antipolar Pbca-HfO2 with 6.25% of the host cations replaced by neodymium and 1.56% of the oxygen sites left vacant to compensate, in-plane cell vectors of the polar phase's (001) plane scaled by 0% biaxial strain, own orientation of lowest energy, one special quasi-random Hf30Nd2O63 cell
functional: r2SCAN+rVV10
effective coordination number of Nd: 7.0
mean bond length of Nd: 2.367 Å
effective coordination number of Hf: 6.6
mean bond length of Hf: 2.130 Å
effective coordination number of O: 3.4
mean bond length of O: 2.135 Å

perovskite SrTiO3 with 6 Nd for Sr and 6 Al for Ti in 8 formula units, one quasi-random cell, stress-free, space group Amm2
functional: r2SCAN+rVV10
remark: not checked against measurements
effective coordination number of Nd: 10.1
largest displacement of Nd from its ideal site: 0.14 Å
mean bond length of Al: 1.902 Å
shortest bond of Al: 1.890 Å
effective coordination number of Al: 6
largest displacement of Al from its ideal site: 0.02 Å